{"formula": "Cu", "sg": "No. 225", "case": "Cu-site V impurity at the 60° dislocation (b = 1/2⟨110⟩), b = 1/2⟨110⟩, line direction ⟨110⟩, slip plane (111), defect spacing of 7.6 Å along the line", "xc": "GGA-PBEsol", "distance from V to its nearest atom (at the core) [Å]": 2.48, "Löwdin charge of V (at the core) [e]": -0.05, "Hirshfeld moment of V (at the core) [μB]": 1.62, "distance of its best site from the core's centre [Å]": 3.5, "excess Voronoi volume of its best site in the clean core [%]": 5.9}
{"formula": "AlRu", "sg": "No. 221", "case": "vanadium on a ruthenium site at an antiphase domain boundary lying on (110), 1/2[1-11] translation, with the structure then moved off ideal parallel to the fault plane", "xc": "r²SCAN", "distance from V to its nearest atom (on the site nearest the fault plane) [Å]": 2.495, "distance from V to its nearest atom (far from the fault) [Å]": 2.707, "relaxation volume (far from the fault) [Å³]": 2.3}
{"formula": "Mo", "sg": "No. 229", "case": "substitutional V on the Mo site at the 1/2⟨111⟩ edge dislocation, b = 1/2⟨111⟩, line direction ⟨112⟩, slip plane (110), defect spacing of 7.7 Å along the line", "xc": "GGA-PBEsol", "distance from V to its nearest atom (in the bulk) [Å]": 2.69, "Löwdin charge of V (in the bulk) [e]": 0.31}
{"formula": "Co", "sg": "No. 194", "case": "V substituting for Co at the basal ⟨a⟩ edge dislocation, Burgers vector b = 1/3⟨11-20⟩, dislocation line ∥ ⟨1-100⟩, glide plane (0001), defect spacing along the line 8.7 Å", "xc": "RPBE", "distance from V to its nearest atom (at the core) [Å]": 2.48, "Löwdin charge of V (at the core) [e]": 0.18, "Hirshfeld moment of V (at the core) [μB]": 1.44, "distance of its best site from the core's centre [Å]": 4.3, "excess Voronoi volume of its best site in the clean core [%]": 6.7}